Calculated properties

## CSi6V10 in P-31m, Nb-on-vanadium substitution (site 3 of 3), sublattice concentration 1/20
r2SCAN+SOC results
energy of substitution: -0.18 eV

## Rh5Al in Cmmm, Pb substituting for Al, 1 in 6
PET-MAD-S 1.6 (machine-learned potential) results
energy of substitution: 2.56 eV

## C4Ta3Ti5 in Cm, N-on-C substitution (next to 2 Ta and 4 Ti), sublattice concentration 1/8
PBEsol results
energy of substitution: -1.68 eV

## Cr2MnTi in F-43m, Sn-on-Cr substitution (next to 4 Cr and 4 Ti), sublattice concentration 1/16
PBEsol results
energy of substitution: 1.01 eV